Simulation summary

tetragonal PbTiO3 (space group P4mm), +2% biaxial strain in the (001) plane
functional: DFT (PBEsol)
remark: doubtful
⟨σ∥⟩ (tension positive): 3.791 GPa

Cd2SeTe (space group P3m1), +3% biaxial strain in the (0001) plane, other dimensions held
functional: DFT (PBE)
⟨σ∥⟩ (tension positive): 2.343 GPa

ScIn2YN4 (space group P3m1), (11-20) biaxial strain, ε∥ = +3%, ε⊥ = 0
functional: DFT (r2SCAN)
⟨σ∥⟩ (tension positive): 7.412 GPa

LiBeAs (space group P4/nmm), +2.25% (110) biaxial strain
functional: PBE+D3
⟨σ∥⟩ (tension positive): 1.864 GPa

SnGeO4 (space group Pnc2), +3% (001) biaxial strain
functional: DFT (r2SCAN)
⟨σ∥⟩ (tension positive): 11.42 GPa

orthorhombic MgGeN2, +1.5% (001) biaxial strain
functional: DFT (PBEsol)
⟨σ∥⟩ (tension positive): 4.711 GPa

GeSiO4 (space group I-4), (001) biaxial strain, ε∥ = -3%, ε⊥ = 0
functional: rigid-ion Morse (force field)
⟨σ∥⟩ (tension positive): -2.030 GPa

PdSeS (space group Pca21), +3% biaxial strain in the (010) plane
functional: rev-vdW-DF2
⟨σ∥⟩ (tension positive): 2.210 GPa